Calculations on LaSc2InN [No. 123] with HISS yield a volume per atom of 21.0 Å3/atom.
Calculations on CaClI [C2/m] (at 1 GPa) with rVV10 yield a volume per atom of 32.4 Å3/atom.